Simulation summary

1. ReTaB₄ [P-6m2]: Meep, on r2SCAN image contrast of the mask's dense lines 95.9 %, mask-induced best-focus difference between two pitches 6.0 nm
2. BaTiO₇Te₂ [Ama2]: HSE calculated bandgap energy 3.2 eV
3. Sc₂MgO₄ [Fd-3m], temperature: 300: r²SCAN lattice thermal conductivity along the c axis at 300 K (BTE, r2SCAN) 23.06 W/(m·K)
4. Al2Ta6O11 [P-3m1]: HSE calculated bandgap energy 1.9 eV